CuNiZrTe3 (C2/m); DFT-r2SCAN; enthalpy of formation: -0.57 eV atom⁻¹
C11H17CoNO7S2 (C2/c); r2SCAN+rVV10; number of electrons in occupied 2p states per N atom: 3.3; occupied N 2p band center relative to the valence band maximum: -5.81 eV; number of electrons in occupied 1s states per H atom: 0.6; occupied H 1s band center relative to the valence band maximum: -6.82 eV; number of electrons in occupied 3d states per Co atom: 7.2; occupied Co 3d band center relative to the valence band maximum: -1.86 eV
C17H15NO3 (P-1); DFT-HSE06; calculated direct band gap: 3.29 eV; calculated E_g (with SOC): 3.14 eV
alpha-Np, Np-237 Mossbauer data; DFT-r2SCAN; site-averaged isomer shift δ_IS (rel. to NpAl2): -7 mm/s
Ba2SrZn6 (P6/mmm); DFT-r2SCAN; average QTAIM atomic volume of Ba: 29.3 Å³; average QTAIM atomic volume of Sr: 21.9 Å³; average QTAIM atomic volume of Zn: 27.4 Å³
LaPt4Ga (Cmmm); DFT-r2SCAN; CIELAB lightness: 81; CIE 1976 a* coordinate: -1; b* (CIELAB color): 3; CIELAB chroma: 3
Nb2MoAu (P4/mmm); DFT-r2SCAN; C11: 285 GPa; C12: 173 GPa; C13: 170 GPa; C33: 236 GPa; C44: 61.2 GPa; C66: 61.5 GPa
Sc8PSe3S4 (R-3m); DFT-r2SCAN; electronic density of states at the Fermi level N(E_F): 0.48 per eV per atom